First-principles data

Calculations on the neutral Mg vacancy (V_Mg) (site 2 of 3) in magnesium cadmium zinc oxide (Mg3CdZn4O8) [Pm] (supercell size: 32 atoms) with DFT (PBE) yield a M_tot per cell of 2 Bohr magnetons and a largest single-site spin moment (m_max) of 0.255 Bohr magnetons.
Calculations on substitutional N on the O site (N_O) (site 2 of 3) in barium strontium hafnium oxide (BaSrHf2O6) [Cmmm] (doped with 16.7% nitrogen) with r2SCAN meta-GGA yield a M_tot per cell of 1 Bohr magnetons and a largest single-site spin moment (m_max) of 0.649 Bohr magnetons.
Calculations on the neutral Hf vacancy (V_Hf) (site 2 of 2) in hafnium zirconium tin oxide (Hf2ZrSnO8) [Pmmm] (supercell size: 24 atoms) with PW91 yield a M_tot per cell of 4 Bohr magnetons and a largest single-site spin moment (m_max) of 0.453 Bohr magnetons.
With DFT (PBEsol), we obtain for substitutional Zn on the Fe site (Zn_Fe) in VWFe4Al2 intermetallic [P4/mmm] (substitution level 1/16) a M_tot per cell of 3.058 Bohr magnetons and a largest single-site spin moment (m_max) of 0.781 Bohr magnetons.
Calculations on substitutional Cl on the Se site (Cl_Se) in 2H-tungsten diselenide (biaxial ε_∥ = +4.5% on (0001), doping level 1/16) with PBE+D3(BJ) (remark: doubtful) yield a M_tot per cell of 0.001 Bohr magnetons and a largest single-site spin moment (m_max) of 0.000 Bohr magnetons.
Calculations on the neutral Ga vacancy (V_Ga) (site 2 of 3) in indium gallium aluminum nitride (InGa3Al2N6) [P3m1] (supercell size: 36 atoms) with DFT (PBE) (remark: doubtful: the moment doesn't fit the electron count, so bands are partly filled on this k-mesh) yield a M_tot per cell of 2.881 Bohr magnetons and a largest single-site spin moment (m_max) of 0.472 Bohr magnetons.
With revTPSS, we obtain for substitutional Nb on the W site (Nb_W) in potassium wolframate [P-1] (substitution level 1/4) a M_tot per cell of 1 Bohr magnetons and a largest single-site spin moment (m_max) of 0.568 Bohr magnetons.
Calculations on a neutral Sb antisite on the Ga site (Sb_Ga) in gallium antimonide (supercell size: 32 atoms) with PBE0 yield a M_tot per cell of 0.000 Bohr magnetons and a largest single-site spin moment (m_max) of 0.000 Bohr magnetons.
Calculations on substitutional Li on the Zn site (Li_Zn) in K4ZnAsP [R3m] (substitution level 1/4) with r2SCAN+rVV10 (remark: doubtful) yield a M_tot per cell of 1 Bohr magnetons.
With DFT-LDA, we obtain for substitutional P on the O site (P_O) (next to 1 Si) in sillimanite (Al2SiO5) (substitution level 1/20) a M_tot per cell of 1 Bohr magnetons and a largest single-site spin moment (m_max) of 0.728 Bohr magnetons.
With DFT (PBEsol), we obtain for Ag substituting for Zn (site 3 of 3) in Mg2Zn3Te5 [Cm] (1 in 9) (remark: doubtful) a M_tot per cell of 0.293 Bohr magnetons and a largest single-site spin moment (m_max) of 0.026 Bohr magnetons.
With PBE+D3(BJ), we obtain for substitutional Te on the I site (Te_I) in gold monoiodide [P4_2/ncm] (+3% equibiaxial strain parallel to (001), Te doping level 25%) (remark: doubtful: the moment doesn't fit the electron count, so bands are partly filled on this k-mesh) a M_tot per cell of 0.667 Bohr magnetons and a largest single-site spin moment (m_max) of 0.226 Bohr magnetons.
Calculations on substitutional In on the Si site (In_Si) (site 3 of 3) in TiSiC2 [P3m1] (doped with 16.7% indium) with DFT (PBEsol) (remark: doubtful) yield a M_tot per cell of 0.306 Bohr magnetons and a largest single-site spin moment (m_max) of 0.136 Bohr magnetons.
With r2SCAN+rVV10, we obtain for the neutral Ga self-interstitial (Ga_i) in nickel gallium sulfide [C2/m] (supercell size: 28 atoms) (remark: doubtful: the moment doesn't fit the electron count, so bands are partly filled on this k-mesh) a M_tot per cell of 1.96 Bohr magnetons and a largest single-site spin moment (m_max) of 1.199 Bohr magnetons.
With DFT (PBE), we obtain for N substituting for O in CdO [Fm-3m] (1 in 16) (remark: doubtful: the moment doesn't fit the electron count, so bands are partly filled on this k-mesh) a M_tot per cell of 0.857 Bohr magnetons and a largest single-site spin moment (m_max) of 0.259 Bohr magnetons.
With LDA+U, we obtain for substitutional Zn on the Al site (Zn_Al) in lutetium gallium aluminum oxide (LuGa2AlO6) [R3] (substitution level 1/4) a M_tot per cell of 0.999 Bohr magnetons and a largest single-site spin moment (m_max) of 0.077 Bohr magnetons.